Simulation summary

Calculations on In4BP3Sb2 in Cm with r2SCAN+rVV10 (remark: doubtful: the gap is so narrow that the bands may be inverted) yield a harmonic average of the effective mass of holes over crystal directions of 0.100 mₑ.
Calculations on PbAl2ZrO6 in P-3m1, No. 164 with r2SCAN meta-GGA yield a harmonic average of the effective mass of holes over crystal directions of 1.517 mₑ.
Calculations on HgMg3STe3 in P3m1, No. 156 with MS-B86bl yield a harmonic average of the effective mass of holes over crystal directions of 0.213 mₑ.
With r2SCAN+D3(BJ), we obtain for CdZn3GeO6 in R3m, No. 160 (remark: doubtful: the gap is so narrow that the bands may be inverted) a harmonic average of the effective mass of holes over crystal directions of 0.398 mₑ.
With HLE17, we obtain for Sr2BiTaO6 in C2/m, No. 12 a harmonic average of the effective mass of holes over crystal directions of 0.562 mₑ.
Calculations on AsSe5F in P1, No. 1 with rVV10 yield a harmonic average of the effective mass of holes over crystal directions of 0.674 mₑ, a polycrystalline shear modulus in the Voigt-Reuss-Hill approximation of 8.30 GPa, a VRH-averaged elastic modulus E of 21.52 GPa, a highest Γ-point phonon frequency of the simulation cell of 434.2 cm^-1 and a Poisson's ratio from the Hill-averaged bulk and shear moduli of 0.296.
Calculations on Cs2Sr2SbAs in P4mm, No. 99 with mTASK yield a harmonic average of the effective mass of holes over crystal directions of 1.600 mₑ.
Calculations on Li2NbAsO6 in R-3, No. 148 with optPBE-vdW yield a harmonic average of the effective mass of holes over crystal directions of 2.167 mₑ.
With DFT (PBEsol), we obtain for CsTlCu2Br4 in I222 a harmonic average of the effective mass of holes over crystal directions of 2.413 mₑ, a polycrystalline shear modulus in the Voigt-Reuss-Hill approximation of 2.39 GPa, a VRH-averaged elastic modulus E of 6.58 GPa, a highest Γ-point phonon frequency of the simulation cell of 309.0 cm^-1, a Poisson's ratio from the Hill-averaged bulk and shear moduli of 0.379 and a longitudinal wave velocity of the polycrystalline aggregate of 1.581 km/s.
Calculations on AgMgVSO3 in P1, No. 1 with DFT (PBEsol) (remark: doubtful) yield a harmonic average of the effective mass of holes over crystal directions of 1.934 mₑ.
Calculations on YVS4 in I41/a, No. 88 with DFT (PBEsol) yield a harmonic average of the effective mass of holes over crystal directions of 1.135 mₑ, an elastic constant C11 of 110.5 GPa, an elastic constant C12 of 63.58 GPa, an elastic constant C13 of 58.52 GPa and an elastic constant C33 of 99.79 GPa.
Calculations on CsKLiBi in R3m, No. 160 with SCAN+rVV10 (remark: doubtful: the gap is so narrow that the bands may be inverted) yield a harmonic average of the effective mass of holes over crystal directions of 0.678 mₑ.
With HSE06+D3(BJ), we obtain for TiVBr6 in P-31m, No. 162 (remark: doubtful) a harmonic average of the effective mass of holes over crystal directions of 1.369 mₑ.
With r2SCAN meta-GGA, we obtain for Mg2BeHgZn2Te3S3 in P1 a harmonic average of the effective mass of holes over crystal directions of 0.415 mₑ, a highest Γ-point phonon frequency of the simulation cell of 496.2 cm^-1 and a ΔE_mix vs. C2 Mg2BeHgZn2Te6 and C2 Mg2BeHgZn2S6 of 41.10 meV/atom.
With r2SCAN meta-GGA, we obtain for Cs2SrSn2Se3S in Cm a harmonic average of the effective mass of holes over crystal directions of 0.633 mₑ, a highest Γ-point phonon frequency of the simulation cell of 230.3 cm^-1 and a ΔE_mix vs. C2/m Cs2SrSn2Se4 and C2/m Cs2SrSn2S4 of 4.023 meV/atom.
Calculations on ScIn3O6 in P-6m2 with r2SCAN meta-GGA yield a harmonic average of the effective mass of holes over crystal directions of 1.621 mₑ.
With r2SCAN meta-GGA, we obtain for Cd5MgS4Se2 in Pmm2 a harmonic average of the effective mass of holes over crystal directions of 0.389 mₑ.
With r2SCAN+D3(BJ)-ATM, we obtain for RbLiTeO4 in I-4, No. 82 (remark: doubtful) a harmonic average of the effective mass of holes over crystal directions of 3.972 mₑ.
With r2SCAN meta-GGA, we obtain for InAlBAs3 in Cm, No. 8 a harmonic average of the effective mass of holes over crystal directions of 0.165 mₑ.
Calculations on Ag2ZnSiSe4 in Pc with DFT (PBEsol) (remark: doubtful) yield a harmonic average of the effective mass of holes over crystal directions of 0.275 mₑ.
With r2SCAN+rVV10, we obtain for HgBi2F8 in C2/m, No. 12 a harmonic average of the effective mass of holes over crystal directions of 1.625 mₑ.
With SCAN+rVV10, we obtain for KCdSbBrCl5 in P1, No. 1 (remark: doubtful) a harmonic average of the effective mass of holes over crystal directions of 3.609 mₑ.
With r2SCAN meta-GGA, we obtain for BaCdOS in P63mc (remark: doubtful: two programs disagree under PBEsol) a harmonic average of the effective mass of holes over crystal directions of 1.141 mₑ.
Calculations on SrAg2SeTe in P3m1, No. 156 with r2SCAN meta-GGA yield a harmonic average of the effective mass of holes over crystal directions of 0.293 mₑ.